With ωB97M-V//ωB97X-D3(BJ), we obtain for gaseous ScCl2(NHMe) (name: dichloro(methylamido)scandium) a scandium 3d content of the orbital containing the added electron in the relaxed negative ion of 56 %, a scandium 4s content of the orbital containing the added electron in the relaxed negative ion of 29 %, a proportion of the added electron's orbital lying outside the occupied shells of the free atoms at the optimized anion geometry of 15 % and an rms radius of the anion orbital holding the extra electron after geometry relaxation of 1.8 Å.
Calculations on gaseous Sc(NCO)3 (name: tris(isocyanato)scandium) with ωB97M-V//ωB97X-D3(BJ) yield a scandium 3d content of the orbital containing the added electron in the relaxed negative ion of 56 %, a scandium 4s content of the orbital containing the added electron in the relaxed negative ion of 28 %, a proportion of the added electron's orbital lying outside the occupied shells of the free atoms at the optimized anion geometry of 16 % and an rms radius of the anion orbital holding the extra electron after geometry relaxation of 1.6 Å.